Calculated properties

Task: estimate the PBE result for ZnAg4MgLi2 (C2/m).
Answer: mean atomic volume 16.6 A^3/atom

Q: What does AM05 give for MgCa3F8 (Pm-3m)?
A: The mean atomic volume is 12.6 A^3/atom.

Q: What does LDA give for CdSnAs2 (R-3m)?
A: The mean atomic volume is 22.1 A^3/atom.

Q: What does PBE give for Sn2CuAu (P-3m1)?
A: The mean atomic volume is 21.8 A^3/atom.